Formula & Case & Functional & Remark & log10 of the forward rate coefficient in s⁻¹ at 200 °C & log10 of the forward rate coefficient in s⁻¹ at 300 °C & log10 of the forward rate coefficient in s⁻¹ at 400 °C & log10 of the backward rate constant in site⁻¹ s⁻¹ at 300 °C and unit coverages \\
\hline
reaction Mo(acac)* → Mo* + acac* on Mo(110) & acac: acetylacetonate & harmonic transition-state theory on RPBE//rev-vdW-DF2 & the barrier may be far too high, as the path may not begin at the reactant's lowest pose & 4.6 & 6.0 & 6.9 & 5.3 \\
the reaction CH3N(CH2)CH3* → CH3N(CH)CH3* + H* on Ir(111) & - & harmonic transition-state theory on optB88-vdW//rev-vdW-DF2 & the same calculation in rev-vdW-DF2 missed its lab check on barriers & 8.5 & 9.3 & 9.8 & 6.5 \\